| crystal | space group | method | result |
|---|---|---|---|
| CsCeHgBr6 | P312, no. 149 | r2SCAN+rVV10 | abs(C_Q) for Hg 24.3 MHz; highest Hg NQR frequency 12.2 MHz |
| Ba2SrGa2 | P-3m1, no. 164 | r²SCAN | zz component of the Ga electric-field-gradient tensor in its principal axis system -1.05 ×10²¹ V/m²; electric field gradient asymmetry η at the gallium nucleus 0.00; abs(C_Q) for Ga 4.34 MHz; highest Ga NQR frequency 2.17 MHz |